First-principles data

r²SCAN+rVV10 gives MeSH adsorbed on amorphous Al2O3 with 7.2 OH per nm² (molecular adsorption, coverage 0.90 nm⁻²) (remark: one small patch, and a learned potential made the glass; the surface is metastable, as it has a lower form) a deformation energy of the surface of 0.29 eV, a deformation energy of the adsorbate of 0.01 eV, an interaction energy of the deformed adsorbate and surface of -1.10 eV, a nonlocal dispersion term of the adsorption energy of -0.22 eV, a zero-point energy change on adsorption of 0.06 eV and a highest harmonic wavenumber of the adsorbate of 3149 cm-1.
r²SCAN+rVV10 gives ClF₃ adsorbate on a hydroxylated monoclinic HfO₂(1̄11) surface with terminal and bridging OH coverages of 2.3 and 2.3 per nm², respectively (molecular adsorption, coverage 0.76 nm⁻²) (remark: partly dissociated, with a bond stretched by over 18%; at best metastable, as a reacted form is lower in r2SCAN+rVV10) a deformation energy of the surface of 0.91 eV, a deformation energy of the adsorbate of 1.20 eV, an interaction energy of the deformed adsorbate and surface of -4.22 eV, a nonlocal dispersion term of the adsorption energy of -0.32 eV, a zero-point energy change on adsorption of 0.03 eV and a highest harmonic wavenumber of the adsorbate of 586 cm-1.
r²SCAN+rVV10 predicts that Zr(NMe2)4 adsorbed on fluorinated wurtzite ZnO(10-10), with 11.9 F per nm² (molecular adsorption, coverage 0.50 nm⁻²) (remark: the surface is metastable, as it has a lower form; a bond of the surface opens) has a deformation energy of the surface of 2.01 eV, a deformation energy of the adsorbate of 1.35 eV, an interaction energy of the deformed adsorbate and surface of -6.40 eV and a nonlocal dispersion term of the adsorption energy of -0.80 eV.
r²SCAN+rVV10 predicts that HfCp(NMe2)3 adsorbed on bare RuAl(110) (coverage 1.00 per nm², intact) (remark: partly dissociated, with a bond stretched by over 18%; at best metastable, as a reacted form is lower in r2SCAN+rVV10) has a deformation energy of the surface of 0.51 eV, a deformation energy of the adsorbate of 4.61 eV, an interaction energy of the deformed adsorbate and surface of -8.20 eV and a nonlocal dispersion term of the adsorption energy of -1.38 eV.
r²SCAN+rVV10 gives Rh(111) with adsorbed GaCl₃ and no other surface species or termination layer (molecular adsorption, coverage 1.01 nm⁻²) (remark: at best metastable, as a reacted form is lower in r2SCAN+rVV10) a deformation energy of the surface of 0.09 eV, a deformation energy of the adsorbate of 1.97 eV, an interaction energy of the deformed adsorbate and surface of -4.84 eV, a nonlocal dispersion term of the adsorption energy of -0.56 eV, a zero-point energy change on adsorption of 0.01 eV and a highest harmonic wavenumber of the adsorbate of 412 cm-1.
r²SCAN+rVV10 gives NEt3 adsorbed on hydroxylated anatase TiO2(001), with 4.7 terminal OH per nm² (molecular adsorption, coverage 0.78 nm⁻²) (remark: the real surface's reconstruction is left out; at best metastable, as a reacted form is lower in r2SCAN+rVV10) a deformation energy of the surface of 0.61 eV, a deformation energy of the adsorbate of 0.17 eV, an interaction energy of the deformed adsorbate and surface of -1.75 eV and a nonlocal dispersion term of the adsorption energy of -0.57 eV.
r²SCAN+rVV10 predicts that ZrCp(NMe2)3 adsorbed on bare monoclinic ZrO2(-111) (molecular adsorption, coverage 0.75 nm⁻²) has a deformation energy of the surface of 1.00 eV, a deformation energy of the adsorbate of 2.52 eV, an interaction energy of the deformed adsorbate and surface of -6.25 eV and a nonlocal dispersion term of the adsorption energy of -1.20 eV.
r²SCAN+rVV10 predicts that CF4 adsorbed on Si(100)-(2×1), with one Cl on each dimer atom (coverage 0.85 per nm², intact) has a deformation energy of the surface of 0.00 eV, a deformation energy of the adsorbate of 0.00 eV, an interaction energy of the deformed adsorbate and surface of -0.16 eV, a nonlocal dispersion term of the adsorption energy of -0.11 eV, a zero-point energy change on adsorption of 0.01 eV and a highest harmonic wavenumber of the adsorbate of 1241 cm-1.
r²SCAN+rVV10 gives atomic H/Ni(100), clean surface (adsorbate surface density 1.04 × 10¹⁸ m⁻²) a deformation energy of the surface of 0.01 eV, an interaction energy of the deformed adsorbate and surface of -2.93 eV, a nonlocal dispersion term of the adsorption energy of -0.04 eV, a zero-point energy change on adsorption of 0.12 eV and a highest harmonic wavenumber of the adsorbate of 768 cm-1.
r²SCAN+rVV10 gives W(NtBu)2(NMe2)2 adsorbed on bare α-quartz SiO2(0001), closed by siloxane bridges (molecular adsorption, coverage 0.70 nm⁻²) a deformation energy of the surface of 0.00 eV, a deformation energy of the adsorbate of 0.02 eV, an interaction energy of the deformed adsorbate and surface of -0.72 eV and a nonlocal dispersion term of the adsorption energy of -0.60 eV.
r²SCAN+rVV10 gives SiH₄ on NH₂/H-terminated GaN(101̄0), one NH₂ per top Ga and one H per top N (molecular adsorption, coverage 1.01 nm⁻²) a deformation energy of the surface of 0.02 eV, a deformation energy of the adsorbate of 0.01 eV, an interaction energy of the deformed adsorbate and surface of -0.31 eV, a nonlocal dispersion term of the adsorption energy of -0.17 eV, a zero-point energy change on adsorption of 0.05 eV and a highest harmonic wavenumber of the adsorbate of 2243 cm-1.
r²SCAN+rVV10 predicts that tBuOH adsorbed on bare W(110) (molecular adsorption, coverage 0.88 nm⁻²) has a deformation energy of the surface of 0.11 eV, a deformation energy of the adsorbate of 0.10 eV, an interaction energy of the deformed adsorbate and surface of -1.42 eV and a nonlocal dispersion term of the adsorption energy of -0.43 eV.
r²SCAN+rVV10 predicts that ZrCl₄ on am-InGaZnO₄ with a surface OH concentration of 6.9×10¹⁴ cm⁻² (molecular adsorption, coverage 0.86 nm⁻²) (remark: one small patch, and a learned potential made the glass; the surface is metastable, as it has a lower form; a bond of the surface opens) has a deformation energy of the surface of 2.44 eV, a deformation energy of the adsorbate of 1.94 eV, an interaction energy of the deformed adsorbate and surface of -7.32 eV, a nonlocal dispersion term of the adsorption energy of -0.58 eV, a zero-point energy change on adsorption of 0.02 eV and a highest harmonic wavenumber of the adsorbate of 343 cm-1.
r²SCAN+rVV10 predicts that dicobalt hexacarbonyl tert-butylacetylene adsorbed on bare Ge(100), with buckled dimers (p(2×2)) (molecular adsorption, coverage 0.78 nm⁻²) (remark: partly dissociated, with a bond stretched by over 18%) has a deformation energy of the surface of 0.61 eV, a deformation energy of the adsorbate of 2.76 eV, an interaction energy of the deformed adsorbate and surface of -5.04 eV and a nonlocal dispersion term of the adsorption energy of -0.83 eV.
r²SCAN+rVV10 predicts that SiCl₄ adsorbed on β-Si₃N₄(0001) carrying 6.0 F atoms and 6.0 NH groups per square nanometre (molecular adsorption, coverage 0.67 nm⁻²) has a deformation energy of the surface of 0.00 eV, a deformation energy of the adsorbate of 0.00 eV, an interaction energy of the deformed adsorbate and surface of -0.39 eV, a nonlocal dispersion term of the adsorption energy of -0.27 eV, a zero-point energy change on adsorption of 0.01 eV and a highest harmonic wavenumber of the adsorbate of 615 cm-1.
r²SCAN+rVV10 gives atomic Cl adsorbed on AlN(0001), with three F for every four top Al atoms (adsorbate surface density 1.00 × 10¹⁸ m⁻²) (remark: the slab has an unscreened polarization field; a bond of the surface opens) a deformation energy of the surface of 3.01 eV, an interaction energy of the deformed adsorbate and surface of -4.77 eV, a nonlocal dispersion term of the adsorption energy of -0.20 eV, a zero-point energy change on adsorption of 0.03 eV and a highest harmonic wavenumber of the adsorbate of 354 cm-1.
r²SCAN+rVV10 predicts that Ti(OiPr)4 adsorbed on bare NiSi(010), in the setting Pnma, whose b is the shortest axis (coverage 0.44 per nm², intact) (remark: partly dissociated, with a bond stretched by over 18%; the thin slab distorts; the surface is metastable, as it has a lower form) has a deformation energy of the surface of 0.31 eV, a deformation energy of the adsorbate of 3.19 eV, an interaction energy of the deformed adsorbate and surface of -7.09 eV and a nonlocal dispersion term of the adsorption energy of -1.25 eV.
r²SCAN+rVV10 predicts that H₂S on the fully Si–H terminated 4H-SiC(0001) surface (molecular adsorption, coverage 1.02 nm⁻²) has a deformation energy of the surface of 0.00 eV, a deformation energy of the adsorbate of 0.00 eV, an interaction energy of the deformed adsorbate and surface of -0.11 eV, a nonlocal dispersion term of the adsorption energy of -0.09 eV, a zero-point energy change on adsorption of 0.02 eV and a highest harmonic wavenumber of the adsorbate of 2705 cm-1.
r²SCAN+rVV10 gives SiMe4 adsorbed on a free monolayer of MoS2 (coverage 0.72 per nm², intact) a deformation energy of the surface of 0.00 eV, a deformation energy of the adsorbate of 0.00 eV, an interaction energy of the deformed adsorbate and surface of -0.34 eV and a nonlocal dispersion term of the adsorption energy of -0.28 eV.
r²SCAN+rVV10 predicts that SiHCl₃/O-terminated TiN(111), O filling the next N layer, one in three O bearing H (molecular adsorption, coverage 1.08 nm⁻²) (remark: an idealized termination) has a deformation energy of the surface of 0.00 eV, a deformation energy of the adsorbate of 0.00 eV, an interaction energy of the deformed adsorbate and surface of -0.51 eV, a nonlocal dispersion term of the adsorption energy of -0.34 eV, a zero-point energy change on adsorption of 0.01 eV and a highest harmonic wavenumber of the adsorbate of 2295 cm-1.
r²SCAN+rVV10 gives the N₂H₄/β-Ga₂O₃(010) adsorption system, bare surface (molecular adsorption, coverage 0.73 nm⁻²) (remark: the surface is metastable, as it has a lower form) a deformation energy of the surface of 0.46 eV, a deformation energy of the adsorbate of 0.05 eV, an interaction energy of the deformed adsorbate and surface of -3.77 eV, a nonlocal dispersion term of the adsorption energy of -0.24 eV, a zero-point energy change on adsorption of 0.14 eV and a highest harmonic wavenumber of the adsorbate of 3499 cm-1.
r²SCAN+rVV10 predicts that AlCl₃ on the clean rutile GeO₂(110) surface (molecular adsorption, coverage 0.93 nm⁻²) has a deformation energy of the surface of 2.18 eV, a deformation energy of the adsorbate of 3.00 eV, an interaction energy of the deformed adsorbate and surface of -7.88 eV, a nonlocal dispersion term of the adsorption energy of -0.54 eV, a zero-point energy change on adsorption of 0.04 eV and a highest harmonic wavenumber of the adsorbate of 604 cm-1.
r²SCAN+rVV10 predicts that HexSH adsorbed on bare RuO2(110) (coverage 0.85 per nm², intact) (remark: the slab's magnetism is unchecked; the slab's magnetism is probably much exaggerated; at best metastable, as a reacted form is lower in r2SCAN+rVV10) has a deformation energy of the surface of 0.17 eV, a deformation energy of the adsorbate of 0.30 eV, an interaction energy of the deformed adsorbate and surface of -3.03 eV and a nonlocal dispersion term of the adsorption energy of -0.80 eV.
r²SCAN+rVV10 predicts that atomic Br/Cu(111), clean surface (adsorbate surface density 1.14 × 10¹⁸ m⁻²) has a deformation energy of the surface of 0.06 eV, an interaction energy of the deformed adsorbate and surface of -3.38 eV, a nonlocal dispersion term of the adsorption energy of -0.20 eV, a zero-point energy change on adsorption of 0.02 eV and a highest harmonic wavenumber of the adsorbate of 228 cm-1.